Calculated properties

formula  system  theory  remark  thermochemical threshold at 0 K [eV]
the gas-phase ion-pair formation e⁻ + n-C3F7I → C2F5⁻ + CF2I⁺ + e⁻  parent molecule: heptafluoro-1-iodopropane  r²SCAN-D4//ωB97X-D3(BJ)  not checked against measurements  9.86
gas-phase negative ion formation via e⁻ + CF₂I → CF₂ + I⁻  -  r²SCAN-D4//ωB97X-D3(BJ)  not checked against measurements  -1.83
the gas-phase ion-pair formation e⁻ + TaH2Cl → TaHCl⁺ + H⁻ + e⁻  -  PBE0-D3(BJ)//ωB97X-D3(BJ)  not checked against measurements  10.02
gas-phase electron-impact dissociative ionization e + Ir(OAc)₃ → Ir(OAc)₂⁺ + OAc + 2e  -  r²SCAN-D4//ωB97X-D3(BJ)  not checked against measurements  10.97
gas-phase electron-impact dissociative ionization IrHF₃ + e⁻ → F⁺ + IrHF₂ + 2e⁻  -  r²SCAN-D4//ωB97X-D3(BJ)  not checked against measurements  20.55
gas-phase dissociative electron attachment e⁻ + InMe3(NCMe) → InMe3⁻ + MeCN  NCMe: acetonitrile  ωB97M-V//ωB97X-D3(BJ)  not checked against measurements  0.25
gas-phase dissociative electron attachment e⁻ + ZnH(OtBu) → ZnH⁻ + OtBu  -  CCSD(T)//ωB97X-D3(BJ)  not checked against measurements  3.26
gas-phase dissociative ionization e⁻ + BCl2(OEt) → BCl2 + OEt⁺ (rearranged) + 2 e⁻  -  PBE0-D3(BJ)//ωB97X-D3(BJ)  not checked against measurements  11.97
gas-phase electron-impact dissociative ionization RuO₂H + e⁻ → H⁺ + RuO₂ + 2e⁻  -  CCSD(T)//ωB97X-D3(BJ)  not checked against measurements; some of this molecule's thresholds have a large triples correction  16.26
the gas-phase dissociative electron attachment e⁻ + ZnMe(dmae) → ZnMe + dmae⁻  dmae: 2-dimethylaminoethoxo  B2GP-PLYP-D3(BJ)//ωB97X-D3(BJ)  not checked against measurements  2.51
the gas-phase dissociative ionization e⁻ + MoCl4(NEtMe) → MoCl3(NEtMe) + Cl⁺ + 2 e⁻  -  B2GP-PLYP-D3(BJ)//ωB97X-D3(BJ)  not checked against measurements  15.37
gas-phase dissociative ionization e⁻ + Mo(cod)(CO)3 → Mo(CO)3⁺ + cod + 2 e⁻  cod: 1,5-cyclooctadiene  ωB97M-V//ωB97X-D3(BJ)  not checked against measurements; far from the other functionals  10.02
the gas-phase dissociative ionization e⁻ + SnOCl → SnO + Cl⁺ + 2 e⁻  -  r²SCAN-D4//ωB97X-D3(BJ)  not checked against measurements  15.12
dissociative ionization of gaseous C₆F₁₂O by electron impact to give CF₃CFC(O)CF₂CF₃ + CF₃⁺ + 2 e⁻  parent molecule: perfluoro(2-methyl-3-pentanone)  ωB97M-V//ωB97X-D3(BJ)  -  12.34
the gas-phase dissociative ionization e⁻ + AsH2I → AsH2 + I⁺ + 2 e⁻  -  r²SCAN-D4//ωB97X-D3(BJ)  not checked against measurements  12.43
CFClBr⁺ formation from gas-phase CHFClBr (e⁻ + CHFClBr → CFClBr⁺ + H + 2e⁻)  -  PBE0-D3(BJ)//ωB97X-D3(BJ)  -  12.05